DFT (PBE) run on CdIn4As4S [R3m], (11-20) surface, 8.7 Å film finished: computed smallest valence-to-conduction band gap at the same k-point = 0.881 eV
r2SCAN meta-GGA run on PdZnAl4 [I422], (100) surface, 9.3 Å film (remark: doubtful) finished: electronic density of states near the Fermi level (within about 0.2 eV) = 0.325 states/eV per atom
DFT (PBEsol) run on W2MoO9 [Cmmm] finished: compression modulus = 181 GPa
DFT (PBEsol) run on TiZrO4 [Pmma], Nb_Ti, substituted fraction x = 1/8 (remark: doubtful) finished: M_tot per cell = 0.104 μB, maximum site-projected spin moment = 0.014 μB